Simulation summary

Q: What does PET-OMat-S (machine-learned potential) give for TiHfRu₂N₂ [P4mm, #99]?
A: The V/N is 12.8 Å³/atom.